{"formula": "CaSc3V2Mo2C8", "sg": "P3m1", "xc": "DFT (PBEsol)", "density [g/cm³]": 5.35, "energy above competing phases [meV/atom]": 94, "states at Fermi level [per eV per atom]": 0.37}